Simulation summary

PbCdSn2S4 (P2/m) by SCAN → E_form -0.5 eV atom⁻¹
Cu2Al3 (P-3m1), -0.8% equibiaxial strain in (10-10) by r2SCAN meta-GGA → cell volume per atom 14 Å3/atom
Ag2MnSiS4 (I-42m), parallel (FM) spin order by vdW-DF2 → magnetization M 0.6 Bohr magnetons per atom
ZrMo3 (Fm-3m) by DFT (PBEsol) → cell volume per atom 16 Å3/atom
CoPtPd2 (Pmm2) by EAM (force field) (remark: without LO-TO splitting) → highest Γ-point phonon frequency 234 cm⁻¹
Ba3CdO4 (Cmmm) by MACE-MPA-0 (machine-learned potential) → lowest zone-center optical phonon frequency (negative if imaginary) -108.8 cm⁻¹
C30H36Br2N2O4 (P-1), pressurized to 1.5 GPa by HSE06+D3(BJ) → computed band-gap energy 2.0 eV
Al2H2FBr3 (P3m1) by MN12-SX → computed band-gap energy 2.6 eV
TiBi2ScO6 (R3) by DFT (PBEsol) → cell volume per atom 13 Å3/atom
PbSrSTe (R3m) by DFT (PBEsol) → E_form -1.2 eV atom⁻¹
NbSiC2 (P63mc) by SCAN → computed band-gap energy 0.0 eV
ordered Rb3OCl0.5Br0.5 (Cmmm) by DFT (PBEsol) → conduction-band effective mass 0.33 mₑ
CePt (R-3m) by DFT-LDA (remark: doubtful: it includes the strain energy of another functional's geometry) → energy relative to the Cmcm phase 538.7 meV/atom
IrCuCdGa (I-4m2) by PET-MAD-S 1.6 (machine-learned potential) → E_form -0.1 eV atom⁻¹
B2 RuAl (Pm-3m), +1.6% biaxial strain in the (110) plane, other dimensions held by r2SCAN meta-GGA → mean distance to the closest neighbouring atom 2.597 angstrom, shortest Ru nearest-neighbour distance 2.597 angstrom, longest Ru bond length in the first coordination shell 2.624 angstrom
InBi (indium monobismuthide) (P4/nmm), uniaxially strained by +1% along [110] by r2SCAN meta-GGA → computed band-gap energy 0.0 eV